Calculated properties

SrCo6S8 (strontium cobalt sulfide) (R-3, #148)
functional: r2SCAN
Co 3d PDOS per atom integrated over occupied states: 7.7
barycentre of the filled part of the Co 3d band referenced to the Fermi energy: -2.04 eV
S 3p PDOS per atom integrated over occupied states: 4.6
barycentre of the filled part of the S 3p band referenced to the Fermi energy: -4.38 eV

Y-Cu-Sn compound YCu2Sn2 (P4/nmm, #129)
functional: r2SCAN
Y 4d PDOS per atom integrated over occupied states: 2.1
barycentre of the filled part of the Y 4d band referenced to the Fermi energy: -2.32 eV
Cu 3d PDOS per atom integrated over occupied states: 9.7
barycentre of the filled part of the Cu 3d band referenced to the Fermi energy: -3.52 eV
Sn 5s PDOS per atom integrated over occupied states: 1.4
barycentre of the filled part of the Sn 5s band referenced to the Fermi energy: -7.92 eV

GdRh4B4 (gadolinium rhodium boride) (P42/nmc, #137)
functional: r2SCAN
remark: metallic, and in good metals electrons carry most of the heat
ratio of bulk to shear moduli (K/G): 2.37
compressional wave velocity: 6.25 km/s
shear wave velocity: 3.25 km/s
Debye sound velocity vD: 3.63 km/s
TD: 477 K
minimum lattice thermal conductivity: 1.4 W/m-K

Ti-Mn-Ga compound Ti6Mn5Ga (Immm, #71)
functional: r2SCAN
Ga 4p PDOS per atom integrated over occupied states: 2.8
barycentre of the filled part of the Ga 4p band referenced to the Fermi energy: -2.74 eV

Rb4NaTl3Br8 (rubidium sodium thallium bromide) (R-3m, #166)
functional: HSE06
bandgap calculated with spin–orbit coupling (SOC): 4.04 eV

SrMn3(PO4)3 (Imma, #74)
functional: r2SCAN+U
Mn 3d PDOS per atom integrated over occupied states: 5.1
centroid of the occupied Mn 3d PDOS (E_VBM = 0): -2.83 eV
P 3p PDOS per atom integrated over occupied states: 1.0
centroid of the occupied P 3p PDOS (E_VBM = 0): -6.31 eV
O 2p PDOS per atom integrated over occupied states: 5.1
centroid of the occupied O 2p PDOS (E_VBM = 0): -4.17 eV

Mn3CrO8 (R-3m)
functional: r2SCAN+U+rVV10 shifted to the HSE06 gap
long-wavelength limit of the optical refractive index n∞: 2.51
clamped-ion dielectric permittivity ε(∞): 6.32
index of refraction at 589 nm: 2.79
birefringence Δn at long wavelengths: 0.552
birefringence at a wavelength of 589 nm: 0.663
direct absorption onset at α = 1 μm⁻¹: 2.33 eV

PtCuAl3 (P21/m)
functional: r2SCAN
real part of the dielectric function at 633 nm: -5.4
imaginary part of the dielectric constant at a wavelength of 633 nm: 14

W-Cr compound W3Cr5 (Amm2, #38)
functional: r2SCAN
formation energy: 0.16 eV atom⁻¹

Ge2AsTe4 (C2/m, #12)
functional: r2SCAN+rVV10
Ge 4s partial density of states at the Fermi level per eV per Ge atom: 0.18
Ge 4p partial density of states at the Fermi level per eV per Ge atom: 0.073
As 4s partial density of states at the Fermi level per eV per As atom: 0.058
As 4p partial density of states at the Fermi level per eV per As atom: 0.15
Te 5s partial density of states at the Fermi level per eV per Te atom: 0.009
Te 5p partial density of states at the Fermi level per eV per Te atom: 0.36

Hf-Mo-Fe compound HfMoFe (Imma, #74)
functional: r2SCAN
Hf 5d PDOS per atom integrated over occupied states: 3.0
barycentre of the filled part of the Hf 5d band referenced to the Fermi energy: -1.95 eV
Mo 4d PDOS per atom integrated over occupied states: 5.4
barycentre of the filled part of the Mo 4d band referenced to the Fermi energy: -2.34 eV
Fe 3d PDOS per atom integrated over occupied states: 6.7
barycentre of the filled part of the Fe 3d band referenced to the Fermi energy: -2.57 eV

CrFeSi2 (chromium iron silicide) (P21, #4)
functional: r2SCAN
mean Bader atomic volume of chromium: 9.9 Å3
mean Bader atomic volume of iron: 11.4 Å3
mean Bader atomic volume of silicon: 12.5 Å3

(VO)3(AsO4)2·2H2O (P-1)
functional: r2SCAN+U
modulus of elasticity in shear: 49.9 GPa
Young's modulus E: 124 GPa
Poisson's ratio ν: 0.24
ρ: 3.66 g/cc
incompressibility K: 74.2 GPa
universal anisotropy index (5G_V/GR + KV/KR − 6): 0.71

Y3Cu2Zn7 (R-3m)
functional: r2SCAN
Y 4d partial density of states at the Fermi level per eV per Y atom: 1.19
Cu 3d partial density of states at the Fermi level per eV per Cu atom: 0.10
Zn 3d partial density of states at the Fermi level per eV per Zn atom: 0.013

Y2RuAuC (yttrium ruthenium gold carbide) (P4/mmm, #123)
functional: r2SCAN
compression modulus: 126 GPa

C14H10N2 (P21/c)
functional: r2SCAN+rVV10
me*: 3.80 m0